Calculated properties

Calculations on AlLi2Pt [F-43m, cubic] with PBEsol with the coupling to phonons yield a Sommerfeld coefficient γ of 4.47 mJ/(mol K²).

With optB86b-vdW, we obtain for L-SbOF [Pnma] a density of 5.07 g/cm³.

Calculations on F5KLuNa [C2221, orthorhombic] (gap: HSE06, wavelength: 589, thickness: 500) with an independent-particle absorption spectrum (r2SCAN+rVV10, shifted to HSE06's gap) yield a theoretical height of the onset of absorption above the band gap of 0.20 eV, a spread of the onset of absorption between polarisations of 0.25 eV, an absorption coefficient at 589 nm of 0.00 per μm, a limiting solar efficiency of a film 500 nm thick of 0.0 %, a refractive index at 589 nm of 1.44 and a birefringence at 589 nm of 0.009.

Calculations on O12Rb4SbTa3 [Pm, monoclinic] with r²SCAN yield a density of 7.59 g/cm³ and a cohesive energy of 5.71 eV/atom.